Simulation summary

Crystal  Space group  System  Theory  Remark  Energy of formation [eV]
Ti₄BNS₂  P3̄m1  neutral vacancy on the titanium sublattice (V(Ti)) (6-fold site), 32-atom supercell, referenced to the pure elements  DFT (PBE)  doubtful: it includes the strain energy of another functional's geometry  5.25
Zr2N2S  P63/mmc  neutral N vacancy, 30-atom cell, from the pure elements  MACE-MPA-0 (machine-learned potential)  -  3.14
α-cristobalite SiO₂  -  neutral hydrogen at an interstitial site (Hᵢ), supercell of 24 atoms, under silicon-rich conditions  DFT (PBE)  -  2.48
Ga₂PSb  P3m1  neutral gallium-on-phosphorus antisite (Ga(P)), 36-atom supercell, referenced to the pure elements  PBE+D3(BJ)  doubtful: it includes the strain energy of another functional's geometry  1.16